DFT results

tetragonal Au8CaCu4 (space group I4/mmm, #139) was studied in r²SCAN, where its mean Bader basin volume (Ca) equals 13.0 Å³, its mean Bader basin volume (Cu) equals 11.4 Å³ and its mean Bader basin volume (Au) equals 19.8 Å³.
orthorhombic Gd2Ge4Ti3 (space group Pnma, #62) was studied in r²SCAN, where its mean Bader basin volume (Gd) equals 17.8 Å³, its mean Bader basin volume (Ti) equals 12.0 Å³ and its mean Bader basin volume (Ge) equals 25.0 Å³.